Computed values

BaAg2ZrTe4 in Cmm2
functional: r2SCAN meta-GGA
speed of sound (shear waves, polycrystal): 1.330 km/s
elastic-constant Debye temperature T$_{D}$: 134.9 K